Computed values

## dissociative (e,2e) reaction of gas-phase HSCH2CH2SH leading to neutral HSCHCH2SH and the H⁺ ion, parent molecule: 1,2-ethanedithiol
ωB97M-V//ωB97X-D3(BJ) results
remark: not checked against measurements
thermochemical threshold Eth(0 K): 17.38 eV

## gas-phase electron-impact dissociative ionization e + CoF(CO) → CoF⁺ + CO + 2e
CCSD(T)//ωB97X-D3(BJ) results
remark: not checked against measurements; a large triples correction
thermochemical threshold Eth(0 K): 10.63 eV

## gas-phase dissociative ionization e⁻ + SiHMe2 → SiMe2⁺ + H + 2 e⁻
CCSD(T)//ωB97X-D3(BJ) results
remark: not checked against measurements
thermochemical threshold Eth(0 K): 10.63 eV

## gas-phase dissociative electron attachment e⁻ + SiF2(OSiMe3) → SiF(OSiMe3) + F⁻
B2GP-PLYP-D3(BJ)//ωB97X-D3(BJ) results
remark: not checked against measurements
thermochemical threshold Eth(0 K): 1.24 eV

## electron-impact cracking of BH3(PH3) gas to BH2(PH3)⁺ + H + 2e⁻
CCSD(T)//ωB97X-D3(BJ) results
remark: not checked against measurements
thermochemical threshold Eth(0 K): 10.54 eV

## gas-phase dissociative ionization e⁻ + RhCp(cod) → Rh(cod)⁺ + Cp + 2 e⁻, cod: 1,5-cyclooctadiene
PBE0-D3(BJ)//ωB97X-D3(BJ) results
remark: not checked against measurements
thermochemical threshold Eth(0 K): 9.79 eV

## dissociative (e,2e) reaction of gas-phase SO2Cl leading to neutral SO2 and the Cl⁺ ion
CCSD(T)//ωB97X-D3(BJ) results
remark: not checked against measurements
thermochemical threshold Eth(0 K): 13.23 eV

## gas-phase dissociative electron attachment e⁻ + In(dmp) → In⁻ + dmp, dmp: 3-dimethylaminopropyl
CCSD(T)//ωB97X-D3(BJ) results
remark: not checked against measurements; an atom's spin-orbit lowering may be too small
thermochemical threshold Eth(0 K): 2.23 eV

## the gas-phase ion-pair formation e⁻ + SiCl3(NSi2H6) → SiCl2(NSi2H6)⁺ + Cl⁻ + e⁻
PBE0-D3(BJ)//ωB97X-D3(BJ) results
remark: not checked against measurements
thermochemical threshold Eth(0 K): 8.11 eV

## gas-phase dissociative ionization e⁻ + InHEt2 → InHEt⁺ + C2H5 + 2 e⁻
PBE0-D3(BJ)//ωB97X-D3(BJ) results
remark: not checked against measurements
thermochemical threshold Eth(0 K): 8.45 eV

## gas-phase electron-impact dissociative ionization e + RuF(OH) → RuF⁺ + OH + 2e
r²SCAN-D4//ωB97X-D3(BJ) results
remark: not checked against measurements
thermochemical threshold Eth(0 K): 12.43 eV

## gas-phase dipolar dissociation e⁻ + ZnCl2(CO) → ZnCl2⁻ + CO⁺ + e⁻
ωB97M-V//ωB97X-D3(BJ) results
remark: not checked against measurements
thermochemical threshold Eth(0 K): 13.26 eV